Calculated properties

We ran hybrid DFT (HSE06) on a Si vacancy near the SiO2/4H-SiC interface, with SiO2 on both polar faces (0.7 Å into the 4H-SiC from interface 1, the Si face, (0001), of 4H-SiC against SiO2, at a site bonded to 3 C + 1 O) (remark: one site in one model; a metastable level; the defect moves or rebonds away from this site; includes a wider rearrangement of the stack; not converged with the cell's size; this method missed its lab check) and found that its +1/-2 trap level above the valence band edge of 4H-SiC is 2.27 eV.